## amorphous InGaZnO4 (cooled at 270 K/ps), Ga atom (bonded to 4 O; 3.28 Å from the defect) at an O vacancy holding one H (charge -1; as H on metal; the missing O was bonded to 1 In, 1 Ga and 1 Zn; nearest metals Zn at 1.5 Å, Ga at 2.0 Å, In at 2.8 Å, In at 3.2 Å and Ga at 3.3 Å)
HSE06 on r2SCAN geometries results
remark: such values missed their lab check; a learned potential made the glass; it may ionize in a larger cell; metals trap two of the electrons, and in HSE06 such forms are almost never as stable as charge +1
quadrupole coupling C_Q of ⁷¹Ga: -23.6 MHz